DFT results

TiMoCu2 (Pmn2_1); MACE-MPA-0 (machine-learned potential); bulk elastic modulus 154 GPa